[DFT (r2SCAN)] O vacancy close to the GaN(0001)/HfO₂ interface, 0.8 Å into the amorphous HfO2 from interface 1, the Ga face, (0001), of GaN against HfO2, total charge +2, reaction: H in the O vacancy + H on a nearby anion → the vacancy + H2 (remark: one path at one site in one model; may include a change elsewhere in the stack; the reactants have a lower arrangement; not checked against measurements): forward barrier = 1.24 eV, reaction energy (final less initial state) = 0.96 eV